| compound | symmetry | functional | calculated E_g [eV] |
|---|---|---|---|
| Cu6ZrWS8 | F-43m | HSE06 | 2.18 |
| W2O2(PO4)(P2O7) | P-1 | HSE06 | 0.86 |